formula; case; theory; remark; result
pristine rutile SnO₂(110); etch step SF4(g) → F (on 1 Sn) + SF3 (on 1 O) (SF4 breaking its S-F bond), 1.29 nm² cell; rev-vdW-DF2//r2SCAN+rVV10; "not checked against measurements; sensitive to the slab's thickness"; ΔE_rxn from isolated reactants to product -1.75 eV
(Mg, Ti)-codoped w-GaN with Mg on 8.33% and Ti on 8.33% of cation sites; (0001) film at -2% biaxial strain, one quasi-random Ga40Mg4Ti4N48 cell, uniform polarization reversal through the layered hexagonal structure; DFT-LDA; "the same calculation in r2SCAN+rVV10 missed its lab check; real films switch at far lower fields"; "intrinsic E_c from the steepest slope of the path (forward) 44.9 MV/cm; E_c,int from the path's maximum slope, backward direction 42.4 MV/cm"